Simulation summary

## monoclinic C2HfN3Zr4 in Cm, no. 8
DFT (r2SCAN) results
density of states within about 0.4 eV of the Fermi level: 0.246 states/eV per atom

## trigonal BiGaIn2P2 in P3m1, no. 156, Sn-for-Bi substitution, sublattice concentration 1/4
DFT (PBEsol) results
density of states within about 0.4 eV of the Fermi level: 0.096 states/eV per atom

## monoclinic C6Ge2Si7Sn in Pm, no. 6, neutral Sn-on-Si antisite defect (site 7 of 7), 32 atoms/cell
DFT-LDA results
density of states within about 0.4 eV of the Fermi level: 0.103 states/eV per atom

## rhombohedral AlAsInSb in R3m, no. 160, Ge-for-Al substitution, sublattice concentration 1/7
r2SCAN+D3(BJ) results
density of states within about 0.4 eV of the Fermi level: 0.131 states/eV per atom